DFT results

1. zinc-blende iron mononitride [F-43m, No. 216], double counting: following, bands: pbesol, kelvin: 600: PBEsol+DMFT at 600 K magnetic ions' share of the states at the poorer edge of the gap by DMFT, taken as 0 if there is no gap or a wide band sets it 0.00 %
2. Co3Ga2Ge2 [Immm, No. 71], u: 10.0, j: 1.13, double counting: fixed, bands: pbesol, kelvin: 768: PBEsol+DMFT at 768 K with U = 10 eV, J = 1.13 eV and a fixed double counting magnetic ions' share of the states at the poorer edge of the gap by DMFT, taken as 0 if there is no gap or a wide band sets it 0.00 %